Calculated properties

At the transition-state theory on RPBE with r2SCAN+rVV10's prefactor level, isolated Nb(ads) at step B (triangular microfacet) of Cu(111) (remark: the same calculation in r2SCAN+rVV10 missed its lab check on barriers; the adatom is metastable, as it's lower once it enters or rearranges the surface; functionals disagree on its spin) shows a step-down hop rate per path at 25 °C of 0.049 s⁻¹, a step-down hop rate per path at 100 °C of 27 s⁻¹, a step-down hop rate per path at 250 °C of 34000 s⁻¹ and a step-down hop rate per path at 400 °C of 1.8e+06 s⁻¹.